{"compound": "α-cristobalite SiO2(101) with 4.9 single silanols per nm²", "system": "reaction Ga-O-H* + TiCl4 → Ga-O-TiCl3* + HCl (next cycle's ligand exchange; following O-H* + GaMe3 → O-GaMe2* + CH4 and then O-GaMe2* + H2O → O-GaMe(OH)* + CH4 and then O-GaMe(OH)* + H2O → O-Ga(OH)2* + CH4; the grafted Ga is bonded to one O and one OH of the surface), 1.63 nm² cell", "method": "r2SCAN+rVV10", "remark": "the starting surface has a lower form", "length of the new titanium–oxygen bond in the reaction product [Å]": 1.72}